Computed values

With HSE, we obtain for a Si dangling bond (backed by two N and one O) with an added SH near the Si4O5N2/Si(001) interface (4.1 Å into the amorphous Si4O5N2 from interface 1) (remark: one site in one model; the site was built around H, so may be tight; a lower structure may be missing; not checked against measurements) a passivation reaction energy (negative if exothermic) exchanging atoms with orthorhombic S8 and H2 molecules (Fermi level at mid-gap of Si) of 0.22 eV and an energy of the passivation reaction consuming H2S and liberating 1/2 H2, for a Fermi level in the middle of the Si gap (negative values exothermic) of 0.65 eV.
With HSE, we obtain for a Si dangling bond (backed by two C and one N) with added SH near the interface of nitrided SiO2 on 4H-SiC(11-20) (0.7 Å into the 4H-SiC from interface 1) (remark: one site in one model; the site was built around H, so may be tight; a lower structure may be missing; its depth differs with its charge; not checked against measurements) a passivation reaction energy (negative if exothermic) exchanging atoms with orthorhombic S8 and H2 molecules (Fermi level at mid-gap of 4H-SiC) of -1.87 eV and a defect passivation reaction energy from H2S evolving 1/2 H2, exothermic negative, EF at midgap of 4H-SiC of -1.44 eV.